Crystal & Space group & System & Method & Remark & E$_{vac}$ − E$_{VBM}$ [eV] \\
\hline
BiCaIO$_{2}$ (100) & I4mm, tetragonal & 8.0 Å thick film & TASK & - & 5.43 \\
Se$_{8}$SnTi$_{2}$Zr & - & neutral missing Se atom (next to 1 Sn and 2 Ti) in a sheet, 24-atom host supercell & DFT (PBEsol) & doubtful & 5.59 \\
AlNaPo$_{2}$ (101) & I4/mcm, tetragonal & 8.0 Å thick film & DFT (PBEsol) & - & 4.80 \\
ordered InP$_{0.5}$As$_{0.5}$ (100) & Pca2$_{1}$, orthorhombic & 3.6 Å thick film & DFT (r2SCAN) & - & 5.62 \\
BiCaMg$_{2}$P (11$\bar{2}$0) & P3m1, trigonal & 4.5 Å thick film & DFT (PBEsol) & - & 4.42 \\
ordered Sn$_{0.25}$Si$_{0.25}$Ge$_{0.5}$ (10$\bar{1}$0) & P$\bar{3}$m1, trigonal & 3.6 Å layer with hydrogen surface passivation & SOGGA & - & 4.67 \\
GaInS$_{2}$Se & Cmc2$_{1}$, orthorhombic & 2D slab, layer count 2 & DFT-LDA & - & 6.60 \\
Ca$_{2}$CdSb$_{2}$ (010) & Pnma, orthorhombic & 6.9 Å thick film & hybrid DFT (HSE06) & - & 4.28 \\
orthorhombic ZnSnN2 & Pna21 & (100) surface, 8.8 Å film & hybrid DFT (HSE06) & - & 5.56 \\
Bi$_{2}$CaO$_{4}$ & R$\bar{3}$m, rhombohedral & 2D slab, thickness 1 layer & DFT-LDA & - & 4.85 \\
α-lead dioxide (010) & - & 5.9 Å thick film & DFT (r2SCAN) & - & 7.68 \\
CsLiCdO2 & P-1 & (010) surface, 22.5 Å film & r²SCAN+D4 & - & 3.80 \\